Fe$_5$Pt [Cmmm], (131) face; r2SCAN meta-GGA; surface energy: 2.35 J/m²
MgZnSn [P6$_3$mc], (11$\bar{2}$2) face; r2SCAN meta-GGA; surface energy: 0.74 J/m²
LaPt4Ga6 [P-6m2], (10-11) surface; r2SCAN+rVV10; surface energy: 1.42 J/m²
CdBe$_4$Te$_5$ [I$\bar{4}$], (312) face; r2SCAN+rVV10; surface energy: 0.51 J/m²
Sc$_2$PdAg [P4/mmm], (111) face; r2SCAN meta-GGA; surface energy: 1.36 J/m²
Bi$_4$Te$_5$S [Cm], (010) face; r2SCAN+rVV10; surface energy: 0.57 J/m²
SrCu4Au8 [I4/mmm], (310) surface; r2SCAN meta-GGA; surface energy: 1.07 J/m²
orthorhombic BiSbSe$_3$ [Pnma], (100) face; r2SCAN+rVV10; surface energy: 0.23 J/m²
CdMnTeO6 [P312], (0001) surface; r2SCAN+U; surface energy: 0.86 J/m²
La3In4Ge [I4/mcm], (211) surface; r2SCAN+rVV10; surface energy: 1.05 J/m²
Sc2Nb3Ge3 [Amm2], (101) surface; r2SCAN+rVV10; surface energy: 2.11 J/m²
tetragonal platinum(II) oxide, (101) face; GGA-PBEsol; surface energy: 1.02 J/m²
Gd$_3$Mg$_3$In$_2$Pb [P$\bar{6}$2m], (11$\bar{2}$1) face; r2SCAN+rVV10; surface energy: 1.03 J/m²
CuCd$_2$GaS$_4$ [Cm], (11$\bar{2}$) face; r2SCAN meta-GGA; surface energy: 0.44 J/m²
Sc$_2$SbTe [P6$_3$/mmc], (20$\bar{2}$1) face; r2SCAN meta-GGA; surface energy: 0.78 J/m²
Ca2LaGeN [P4/mmm], (110) surface; r2SCAN+rVV10; surface energy: 0.97 J/m²
Hf$_3$Co$_2$Au$_3$ [P$\bar{6}$2m], (10$\bar{1}$1) face; r2SCAN meta-GGA; surface energy: 1.90 J/m²
SiO2 [Pm-3m], (111) surface; r2SCAN meta-GGA; surface energy: 0.67 J/m²; vs experiment: SiO2 (amorphous): mean surface energy = 0.259 J/m² (296 K, surface in air, HF solution calorimetry)
Sc5Te4 [I4/m], (120) surface; r2SCAN+rVV10; surface energy: 0.61 J/m²
Pb$_{16}$MnZr$_{15}$O$_{48}$ [P1], (10$\bar{1}$) face; r2SCAN meta-GGA (remark: may be polar); surface energy: 1.05 J/m²
δ′-LiAl3 [Pm-3m], (221) surface; r2SCAN meta-GGA; surface energy: 0.91 J/m²
NaCaTa$_2$O$_6$ [Cmmm], (130) face; r2SCAN meta-GGA; surface energy: 1.13 J/m²
Y$_2$Zn$_5$Si [P2$_1$/m], (113) face; r2SCAN+rVV10; surface energy: 1.45 J/m²
Na$_2$BaGeO$_4$ [P2$_1$3], (221) face; r2SCAN meta-GGA (remark: perhaps lowered by a distortion); surface energy: 0.43 J/m²